{"formula": "Ni5Al2Ge", "sg": "C2/m", "case": "Ge-site Ga, 1 in 4", "xc": "r2SCAN", "lattice constant a [Å]": 5.261, "b-axis length [Å]": 5.261, "cell length c [Å]": 7.110, "⟨d⟩ from the doped site to its 12 NNs [Å]": 2.548, "volumetric strain based on volume per atom [%]": -0.020}